DFT results

* InAl5P2As4 [P3m1], at 1 GPa: GGA-PBEsol harmonic mean of the directional hole effective masses 0.269 mₑ
* Rb4F3Br [Pmmm], on the lattice of Cs4F3Br: r²SCAN (remark: doubtful) harmonic mean of the directional hole effective masses 2.159 mₑ
* C6H4Br2O2S [Pc]: r²SCAN+D3(BJ) (remark: doubtful) harmonic mean of the directional hole effective masses 4.406 mₑ
* SrTiP2O8 [P-3m1]: r²SCAN harmonic mean of the directional hole effective masses 1.962 mₑ
* Cs2SrSnGeTe4 [Cm]: r²SCAN harmonic mean of the directional hole effective masses 0.503 mₑ
* Ruddlesden-Popper distrontium titanate, +1% biaxial strain in the (001) plane: LDA harmonic mean of the directional hole effective masses 1.492 mₑ
* SO2 [Aea2], at 1 GPa: rev-vdW-DF2 harmonic mean of the directional hole effective masses 1.767 mₑ
* InSbSSe2 [P3m1], -1% uniaxial strain along [11-20]: OFR2 harmonic mean of the directional hole effective masses 0.519 mₑ, 50th-percentile optical transition energy 3.145 eV